Calculated properties

We ran RPBE//r2SCAN+rVV10 on the removal of one surface atom as SiH4(g) on Si(110):H (one H atop each top-layer Si atom) at an added H coverage of 6.4 per nm² (cell area 1.25 nm²) (remark: not checked against measurements; a rebuilt layer, which a real surface needn't reach; an upper bound) and found that its removal energy (at the easiest site found, with any ligands taken from the surface) is 1.62 eV.

When the removal of one surface atom as Al(g) on Al(111) + 1.2 H/nm² (adsorbed on the bare surface) (cell area 0.83 nm²) is calculated with r2SCAN+rVV10 (remark: not checked against measurements; an upper bound), the removal energy (at the easiest site found, with any ligands taken from the surface) is 4.11 eV.